Simulation summary

DFT (r2SCAN) predicts that interstitial H in amorphous In-Ga-Zn oxide (In:Ga:Zn = 1:3:2) (168-atom sample no. 8, Fermi level at the conduction band minimum, against ½H2) (remark: a learned potential made the glass; not checked against measurements) has a formation energy at the most stable site (charge +1) of -0.90 eV and a formation energy at the most stable site (charge -1, counting only the hydride at -1) of 0.61 eV.
HISS gives H at an interstitial site in amorphous Ga-Zn oxide (Ga:Zn = 1:5 at. ratio) (model 7 (150 atoms/cell), Fermi level at E_C, reservoir ½H2) (remark: a learned potential made the glass; not checked against measurements; includes a lasting rearrangement of the glass) a formation energy at the most stable site (charge -1, as a hydroxyl beside two trapped electrons) of -0.39 eV.
HSE06 (relaxed in HSE06) predicts that H at an interstitial site in amorphous Ga-Zn oxide (Ga:Zn = 2:1 at. ratio) (model 7 (168 atoms/cell), Fermi level at E_C, reservoir ½H2) (remark: a learned potential made the glass; not checked against measurements) has a formation energy at the most stable site (charge +1) of -0.29 eV and a formation energy at the most stable site (charge -1, counting only the hydride at -1) of 0.16 eV.
HISS gives O-vacancy defect in amorphous Ga2O3 (model 1 (180 atoms/cell), Fermi level at E_C, reservoir ½O2) (remark: a learned potential made the glass; not checked against measurements) a formation energy at the most stable site (charge +2) of 4.68 eV and a formation energy at the most stable site (charge 0) of 3.54 eV.
DFT (r2SCAN) predicts that O-site vacancy in an amorphous InGaZnO4 model cooled at 270 K/ps (model 5 (168 atoms/cell), Fermi level at E_C, reservoir ½O2) (remark: a learned potential made the glass; not checked against measurements) has a formation energy at the most stable site (charge 0) of 2.28 eV.
DD-PBE0 gives interstitial hydrogen in amorphous indium gallium zinc oxide (In:Ga:Zn = 4:2:3) (model 4 (168 atoms/cell), Fermi level at E_C, reservoir ½H2) (remark: a learned potential made the glass; not checked against measurements; includes a lasting rearrangement of the glass) a formation energy at the most stable site (charge -1, as a hydroxyl beside two trapped electrons) of -0.17 eV.
HSE06 (relaxed in HSE06) predicts that oxygen vacancy in amorphous gallium–zinc oxide (Ga:Zn atomic ratio 1:1) (model 2 (162 atoms/cell), Fermi level at E_C, reservoir ½O2) (remark: a learned potential made the glass; not checked against measurements) has a formation energy at the most stable site (charge +2) of 2.71 eV and a formation energy at the most stable site (charge 0) of 3.00 eV.
DD-PBE0 predicts that H at an interstitial site in amorphous In-Ga oxide (In:Ga = 2:1 at. ratio) (model 5 (180 atoms/cell), Fermi level at E_C, reservoir ½H2) (remark: a learned potential made the glass; not checked against measurements) has a formation energy at the most stable site (charge +1) of -0.88 eV and a formation energy at the most stable site (charge -1, counting only the hydride at -1) of 0.51 eV.
DD-PBE0 predicts that interstitial hydrogen in amorphous indium gallium zinc oxide (In:Ga:Zn = 2:2:1) (model 1 (168 atoms/cell), Fermi level at E_C, reservoir ½H2) (remark: a learned potential made the glass; not checked against measurements; includes a lasting rearrangement of the glass) has a formation energy at the most stable site (charge -1, as a hydroxyl beside two trapped electrons) of 0.18 eV.
HSE06 (relaxed in HSE06) gives an O vacancy in amorphous In-Zn oxide (In:Zn = 1:5) (150-atom sample no. 3, Fermi level at the conduction band minimum, against ½O2) (remark: a learned potential made the glass; not checked against measurements; corrected for the glass's own relaxation) a formation energy at the most stable site (charge +2) of 1.92 eV.
DFT (r2SCAN) gives interstitial hydrogen in amorphous indium gallium zinc oxide (In:Ga:Zn = 2:1:1) (model 5 (171 atoms/cell), Fermi level at E_C, reservoir ½H2) (remark: a learned potential made the glass; not checked against measurements; the trap may ionise in a larger cell; includes a lasting rearrangement of the glass) a formation energy at the most stable site (charge -1, as a hydroxyl beside two trapped electrons) of 0.26 eV.
hybrid DFT (HSE06) gives V_O defect in amorphous In-Ga-Zn oxide, In/Ga/Zn = 1/1/2 (model 4 (162 atoms/cell), Fermi level at E_C, reservoir ½O2) (remark: a learned potential made the glass; not checked against measurements) a formation energy at the most stable site (charge +2) of 2.52 eV and a formation energy at the most stable site (charge 0) of 2.28 eV.
HISS gives H at an interstitial site in amorphous In-Zn oxide (In:Zn = 5:1 at. ratio) (model 6 (174 atoms/cell), Fermi level at E_C, reservoir ½H2) (remark: a learned potential made the glass; not checked against measurements; includes a lasting rearrangement of the glass) a formation energy at the most stable site (charge -1, as a hydroxyl beside two trapped electrons) of 0.54 eV.
HSE06 (relaxed in HSE06) gives interstitial H in amorphous In-Ga oxide (In:Ga = 1:5) (180-atom sample no. 1, Fermi level at the conduction band minimum, against ½H2) (remark: a learned potential made the glass; not checked against measurements; includes a lasting rearrangement of the glass) a formation energy at the most stable site (charge -1, as a hydroxyl beside two trapped electrons) of 0.45 eV.
hybrid DFT (HSE06) gives interstitial hydrogen in amorphous indium gallium zinc oxide (In:Ga:Zn = 2:1:2) (model 7 (161 atoms/cell), Fermi level at E_C, reservoir ½H2) (remark: a learned potential made the glass; not checked against measurements; includes a lasting rearrangement of the glass) a formation energy at the most stable site (charge -1, as a hydroxyl beside two trapped electrons) of -0.24 eV.
DD-PBE0 gives interstitial H in amorphous In-Ga-Zn oxide (In:Ga:Zn = 2:1:3) (162-atom sample no. 1, Fermi level at the conduction band minimum, against ½H2) (remark: a learned potential made the glass; not checked against measurements) a formation energy at the most stable site (charge +1) of -1.06 eV and a formation energy at the most stable site (charge -1, counting only the hydride at -1) of 0.39 eV.
DD-PBE0 gives interstitial H in non-crystalline In2O3 (model 2 (180 atoms/cell), Fermi level at E_C, reservoir ½H2) (remark: a learned potential made the glass; not checked against measurements) a formation energy at the most stable site (charge +1) of -1.55 eV and a formation energy at the most stable site (charge -1, counting only the hydride at -1) of 0.83 eV.
DD-PBE0 gives interstitial hydrogen in amorphous indium gallium zinc oxide (In:Ga:Zn = 1:2:1) (model 4 (171 atoms/cell), Fermi level at E_C, reservoir ½H2) (remark: a learned potential made the glass; not checked against measurements; includes a lasting rearrangement of the glass) a formation energy at the most stable site (charge -1, as a hydroxyl beside two trapped electrons) of 0.07 eV.
HSE06 (relaxed in HSE06) predicts that H at an interstitial site in amorphous Ga-Zn oxide (Ga:Zn = 1:2 at. ratio) (model 5 (156 atoms/cell), Fermi level at E_C, reservoir ½H2) (remark: a learned potential made the glass; not checked against measurements; includes a lasting rearrangement of the glass) has a formation energy at the most stable site (charge -1, as a hydroxyl beside two trapped electrons) of -0.48 eV.
DFT (r2SCAN) gives oxygen vacancy in amorphous indium–gallium oxide (In:Ga atomic ratio 3:1) (model 6 (180 atoms/cell), Fermi level at E_C, reservoir ½O2) (remark: a learned potential made the glass; not checked against measurements) a formation energy at the most stable site (charge +2) of 1.52 eV and a formation energy at the most stable site (charge 0) of 2.41 eV.
DD-PBE0 gives an O vacancy in amorphous In-Ga-Zn oxide (In:Ga:Zn = 2:3:1) (174-atom sample no. 6, Fermi level at the conduction band minimum, against ½O2) (remark: a learned potential made the glass; not checked against measurements) a formation energy at the most stable site (charge +2) of 3.05 eV and a formation energy at the most stable site (charge 0) of 2.56 eV.
DD-PBE0 gives an O vacancy in amorphous In-Ga-Zn oxide (In:Ga:Zn = 4:1:1) (174-atom sample no. 3, Fermi level at the conduction band minimum, against ½O2) (remark: a learned potential made the glass; not checked against measurements) a formation energy at the most stable site (charge +2) of 2.65 eV and a formation energy at the most stable site (charge 0) of 2.67 eV.
HISS gives oxygen vacancy in amorphous gallium–zinc oxide (Ga:Zn atomic ratio 5:1) (model 8 (174 atoms/cell), Fermi level at E_C, reservoir ½O2) (remark: a learned potential made the glass; not checked against measurements) a formation energy at the most stable site (charge +2) of 4.36 eV and a formation energy at the most stable site (charge 0) of 3.23 eV.
HISS predicts that an O vacancy in amorphous In-Ga-Zn oxide (In:Ga:Zn = 3:1:1) (168-atom sample no. 5, Fermi level at the conduction band minimum, against ½O2) (remark: a learned potential made the glass; not checked against measurements) has a formation energy at the most stable site (charge +2) of 3.31 eV and a formation energy at the most stable site (charge 0) of 2.73 eV.